Simulation summary

r²SCAN+rVV10 run on AlN(0001) with 3/4 ML of F (1 ML = one per top-layer Al atom), surface Al atom (bonded to 3 N and F; 1.8 Å below the adsorbate-free surface's top heavy atom) beside intact adsorbed TiCl4, adsorbate coverage of 1.00 per nm² (remark: the slab has an unscreened polarization field; a bond of the surface opens) finished: shortest bond length Al-N = 1.86 Å, longest bond length Al-N = 1.91 Å, bond length Al-F = 1.93 Å